Formula	System	Functional	Remark	Energy of the solute at its most stable segregation site minus that on a substitutional site in bulk RuAl [eV]
chlorine substituting for aluminum at the Σ7 (321)[-111] symmetric tilt grain boundary in CsCl-type RuAl	one solute atom per 1.00 nm²	RPBE	not checked against measurements	-1.06